DFT results

| formula | system | method | remark | result |
|---|---|---|---|---|
| Mo(N(CH3)2)4 adsorbed on Mo(111) | - | rev-vdW-DF2 | - | shortest bond from adsorbate Mo to surface Mo 2.83 Å; shortest N-Mo distance (adsorbate N, surface Mo) 2.09 Å; shortest C-Mo distance (adsorbate C, surface Mo) 2.49 Å; shortest H-Mo distance (adsorbate H, surface Mo) 2.05 Å; longest Mo-N bond length in the adsorbate 2.33 Å; longest C-N bond length in the adsorbate 1.48 Å |
| gaseous CF3OCH3⁺ | doublet, cation of: methyl trifluoromethyl ether | ωB97X-D3(BJ) | - | ZPE correction 1.452 eV |
| α-Al2O3(0001) (hydroxylated, bridging OH: 15.3 nm⁻²) | band of the bend of OH bonded to two Al (the 2nd highest in wavenumber of 4 such; 2 modes per cell) at the reacting site before the step O-H* + O-MoF5* → (O)2MoF4* + HF (earlier: MoF6 binds at O-H and loses F as HF), cell covering 1.4 square nanometres | r2SCAN+rVV10 | not checked against measurements | out-of-plane IR intensity per cell 27 km/mol |
| adsorbed Al cluster of size n = 5 on Ir(111) | unreacted adsorbed state | PBEsol | the same calculation in r2SCAN+rVV10 missed its lab check; a larger cell may hold a lower, longer shape | energy of the heaped or upright form less the flat-lying form 1.60 eV |
| uncovered (0001) face of cobalt | surface Co atom (bonded to 9 Co, and to 2 C and Mo of the adsorbate; 0.1 Å above the adsorbate-free surface's top heavy atom) beside reacted Mo(CO)6 (split into C5MoO5 (on Co) and CO (on Co)), at a coverage of 1.19/nm² | PBEsol ΔSCF on r2SCAN+rVV10 geometries | its lab check passed, but had no case like this; other products may be lower; about the mean of a spin-split line | binding energy offset of the cobalt 2p3/2 photoemission peak from the substrate's own peak -0.08 eV |
| (101) face of alpha-cristobalite SiO2 carrying 4.9 hydroxyls per square nanometre as single silanols | Mo atom (in C10H23MoN3; bonded to 3 N, and to O of the surface) of the adsorbed product of the step O-Mo(NtBu)2(NMe2)* + O → O-Mo(NtBu)2(NMeCH2)* + OH (earlier: Mo(NtBu)2(NMe2)2 binds at O-H and loses NMe2 as HNMe2), at a coverage of 0.61/nm² | r2SCAN+rVV10 | the product may have lower forms | distance from Mo to its nearest bonded N neighbour 1.74 Å; maximum Mo–N bond length 2.11 Å; interatomic distance of the Mo-O bond (adsorbate to substrate) 1.95 Å; vertical distance above the highest heavy atom of the adsorbate-free surface 1.5 Å |
| Mo_Te substitution with a neighbouring V_Te on the far side of free-standing 1L 2H-MoTe2 | - | HSE06 | not checked against measurements | association energy for neutral defects (energy cost of separating the pair) 0.72 eV |
| Si(100)-(2×1), with one OH and one H on each dimer, and every OH on the same side of the row | reaction Si-H* + Ru(EtCp)2 → Si-Ru(EtCp)* + EtCpH (Ru(EtCp)2 = bis(ethylcyclopentadienyl)ruthenium) at a full inhibitor layer of (dimethylamino)trimethylsilane (bound by SiMe3(NMe2) + H* → SiC3H9* + C2H7N; 3.4 per nm²), 1.18 nm² cell | optB88-vdW//r2SCAN+rVV10 | not checked against measurements; crowded by its periodic images; from a constrained structure, not a true saddle | activation energy from the adsorbed state 7.80 eV |